{"formula": "Ir4Sc2Mg2B(101) surface", "sg": "I4/mmm, #139", "case": "18.7 Å thick layer", "xc": "DFT (r2SCAN)", "average nearest-neighbor distance [Å]": 2.276, "extent of the slab's atomic coordinates along the surface normal [Å]": 17.87, "min. internuclear distance [Å]": 2.054}